* Ce6CoSi3 [Immm]: r2SCAN meta-GGA crystallographic density Dx 6.68 g cm⁻³, atomization energy per atom 4.71 eV atom⁻¹, density of states at the Fermi energy 1.46 per eV per atom
* VP₂O₇ [P1̄]: DFT (PBE) E_f -1.9 eV atom⁻¹
* TlSn₂IrS₆ [P6₃/mcm]: r2SCAN meta-GGA calculated bandgap 1.5 eV
* Na5MnO4 [Pmn21]: r2SCAN meta-GGA calculated Eg (direct) 1.58 eV